DFT-PBEsol run on Nowotny–Juza lithium zinc phosphide finished: signed birefringence (nε − nω) = 0.000
DFT (LDA) run on Ge2 Se1 Te1 (P21/m, No. 11), 2D form, 2-layer-thick film finished: cleavage energy = 0.55 J/m2
DFT-PBE run on FeSe (iron monoselenide) (P4/nmm, No. 129), 2D form, 3-layer-thick film (remark: doubtful) finished: calculated electronic band gap = 0.00 eV
PBE+rVV10L run on C2 Si1 W1 (R3m, No. 160) finished: average DOS within approximately ±0.2 eV of the Fermi level = 0.392 states/eV per atom, mean Fermi speed = 3.421 10⁵ m/s
PET-OMAD-S (machine-learned potential) run on Mo1 N2 W1(11-20) (P-6m2, No. 187), d_slab = 5.7 Å finished: E_surf = 1.97 J/m2
MACE-MPA-0 (machine-learned potential) run on Ge2 La1 Ni2 (I4/mmm, No. 139) finished: atomic volume = 17.5 A^3/atom
DFT-PBEsol run on Ag3 Cu1 I4 (P-43m, No. 215) finished: bulk modulus B = 37 GPa
DFT-PBE run on Sc2BiO4Cl (P4/mmm) finished: formation energy from the elements = -2.47 eV per atom
revTPSS run on C1 Re2 (P63/mmc, No. 194) finished: average DOS within approximately ±0.4 eV of the Fermi level = 0.263 states/eV per atom
WC run on tetragonal tungsten silicide(001), d_slab = 7.8 Å (remark: doubtful: it includes the strain energy of another functional's geometry) finished: E_surf = 2.64 J/m2
PBE+D3(BJ) run on Pt1 S1 Se1 (P2/m, No. 10), Sb incorporated on the Se sublattice (SbSe), with 12.5% antimony finished: average DOS within approximately ±0.4 eV of the Fermi level = 0.223 states/eV per atom
DFT-PBEsol run on Bi2Te3 (dibismuth tritelluride), 2D form finished: VBM depth below vacuum = 5.41 eV
DFT-PBE run on Hf3ZrN4 (R-3m), (11-20) surface, 6.4 Å film finished: workfunction = 3.45 eV
DFT-PBEsol run on Co1 Ru1(11-20) (R-3m, No. 166), d_slab = 9.0 Å finished: mean nearest-neighbour (NN) spacing = 2.462 angstrom, slab thickness between the outermost nuclei = 7.587 angstrom, shortest interatomic distance = 2.400 angstrom
HSE06@PBE run on phenacite-type trigermanium tetranitride(0001), d_slab = 6.2 Å finished: VBM depth below vacuum = 7.01 eV
DFT-PBEsol run on S2 Ti1 V1(010) (Pmc21, No. 26), d_slab = 17.4 Å finished: E_surf = 1.85 J/m2